According to PBEsol+D3(BJ), spinel magnesium orthogermanate (remark: doubtful: it includes the strain energy of another functional's geometry) has a formation enthalpy of -2.46 eV atom⁻¹.
According to HSE06+D3(BJ), substitutional I on the Se site (I_Se) (site 2 of 4) in hexagonal Mo3TiSe8 in P-6m2 (1 in 24) has a D(E) averaged from about 0.4 eV below to about 0.4 eV above E_F of 0.231 states/eV per atom.